We ran DFT (r2SCAN) on orthorhombic CuRhSnS$_{4}$ (Imma, orthorhombic) and found that its magnetic moment is 0.00 μB per atom. We ran DFT (r2SCAN) on orthorhombic Lu$_{3}$Pt$_{2}$Ga$_{9}$ (Imm2, orthorhombic) and found that its mean atomic volume is 18.1 A^3/atom.